Calculated properties

B1 MgO, H interstitial neighboring the H interstitial, charge +1, spin 1/2, about D2h symmetry, nucleus: Mg with 2 H at 1.91 Å and 4 O at 1.95 to 2.07 Å, 2.51 Å from the atom with the most spin, mean of 2 alike by DD-PBE0 on HSE06 geometries (remark: this charge is never the stable one; the isotropic part lacks core polarization) => ²⁵Mg isotropic hyperfine coupling constant -18.4 MHz, anisotropic ²⁵Mg hyperfine coupling constant b (A∥ = a + 2b) -1.79 MHz
4H-SiC [P63mc], Mg on Si's site next to interstitial H, 4H polytype, charge 0, spin 1/2, on the quasi-cubic site of Si, about C1 symmetry, nucleus: Mg with 1 H at 1.75 Å and 5 C at 2.00 to 2.60 Å, part of the defect, 2.07 Å from the atom with the most spin by DFT-HSE06 (remark: rough, as it's sensitive to the k-mesh; the isotropic part lacks core polarization) => ²⁵Mg isotropic hyperfine coupling constant 6.98 MHz, anisotropic ²⁵Mg hyperfine coupling constant b (A∥ = a + 2b) -4.04 MHz
wurtzite GaN [P63mc], Mg on Ga's site next to a vacancy of Ga, charge -1, spin 3/2, about C1 symmetry, nucleus: Mg with 4 N at 2.01 to 2.06 Å, part of the defect, 2.01 Å from the atom with the most spin by PBEsol on HSE06 geometries (remark: the isotropic part lacks core polarization) => ²⁵Mg isotropic hyperfine coupling constant 1.17 MHz, anisotropic ²⁵Mg hyperfine coupling constant b (A∥ = a + 2b) -0.14 MHz
monoclinic HfO₂, O monovacancy neighboring substitutional Mg on the Hf site, charge +1, spin 1/2, on the O site with 3 Hf at a mean 2.08 Å, about C1 symmetry, nucleus: Mg with 6 O at 2.07 to 2.18 Å, part of the defect, 2.18 Å from the atom with the most spin by r²SCAN on HSE06 geometries (remark: this charge is never the stable one; the isotropic part lacks core polarization) => ²⁵Mg isotropic hyperfine coupling constant 2.40 MHz, anisotropic ²⁵Mg hyperfine coupling constant b (A∥ = a + 2b) -0.27 MHz